First-principles data

| crystal | space group | method | total magnetic moment per atom [μB per atom] |
|---|---|---|---|
| WNi2Rh2 | C2/m | DFT-r2SCAN | 0.23 |
| Ni5Cu | P-6m2 | DFT-r2SCAN | 0.00 |
| GdNiIn2 | Cmcm | DFT-r2SCAN | 1.84 |
| Fe5(PO4)4 | P-1 | r2SCAN+U | 0.00 |
| RaCe2Mn2O7 | I4/mmm | r2SCAN+U | 0.83 |
| KV(SO4)2 | R-3 | r2SCAN+U | 0.17 |
| Sr2PuHfN4 | P2/m | DFT-r2SCAN | 0.50 |
| sodium dineptunate | C2/m | r2SCAN+U | 0.00 |
| SrBiPuO6 | P-31c | DFT-r2SCAN | 0.00 |
| La6Co2Ge | Immm | DFT-r2SCAN | 0.00 |
| MnPtZn | Imm2 | DFT-r2SCAN | 0.00 |
| Sc3Zr3NiTe2 | P-62m | DFT-r2SCAN | 0.00 |